| compound | symmetry | case | functional | remark | result |
|---|---|---|---|---|---|
| α-Al2O3 | R-3c | nearest-neighbor C_Al–Cl_O pair, charge +2, atom: Cl with 3 Al at 2.15 to 2.28 Å, 1 C at 2.60 Å and 6 O at 2.62 to 2.72 Å, part of the defect | HSE06 ΔSCF on r2SCAN geometries | such values missed their lab check, which had only other elements | core-level Cl 2p binding-energy shift (relative to Cl on O's site at charge +1) -0.93 eV |
| m-ZrO2 | - | nearest-neighbor Cl_O–H_i pair, charge +2, on the O site with 3 Zr at 2.05 to 2.16 Å, atom: Cl with 5 Zr at 2.44 to 3.29 Å and 9 O at 2.64 to 3.08 Å, part of the defect | HSE06 ΔSCF on r2SCAN geometries | such values missed their lab check, which had only other elements | core-level Cl 2p binding-energy shift (relative to Cl on O's site at charge +1) 0.27 eV |
| 4H-SiC | - | nearest-neighbor Cl_C–H_i pair, 4H polytype, charge +2, on the C site with 4 Si at 1.89 Å, atom: Cl with 4 Si at 2.25 to 2.49 Å, part of the defect | PBEsol ΔSCF on r2SCAN geometries | such values missed their lab check, which had only other elements | core-level Cl 2p binding-energy shift (relative to Cl on C's site at charge +3) -0.65 eV |